[MS-PBEl] cubic RhRuTi₂ [Fm3̄m]: density of states within about 0.2 eV of the Fermi level = 0.929 states/eV per atom, mean Fermi velocity = 3.294 10⁵ m/s